Simulation summary

Fe₃Ge (space group Pm3̄m), Bi at the Fe position, 16.7% Bi / DFT-HSE06 / density of states within about 0.4 eV of the Fermi level: 0.361 states/eV per atom / spin polarisation near the Fermi level: -26.66 % / net spin moment of the cell: 15.29 μB / largest spin moment on one atom: 3.189 μB